## loss of CH₃* from Al(CH₃)* to leave Al* on the Ru(101̄5) facet
harmonic transition-state theory on RPBE//rev-vdW-DF2 results
log10(kf/s⁻¹) at 200 °C: 8.1
log10(kf/s⁻¹) at 300 °C: 8.7
log10(kf/s⁻¹) at 400 °C: 9.2
log10 of the backward rate constant in site⁻¹ s⁻¹ at 300 °C and unit coverages: 8.6

## Mo((CH₃)₃CN)(N(CH₃)₂)* → Mo(N(CH₃)₂)* + (CH₃)₃CN* on the Mo(321) surface
harmonic transition-state theory on RPBE//rev-vdW-DF2 results
remark: a ligand is bound by another atom than usual
log10(kf/s⁻¹) at 200 °C: 6.8
log10(kf/s⁻¹) at 300 °C: 7.9
log10(kf/s⁻¹) at 400 °C: 8.7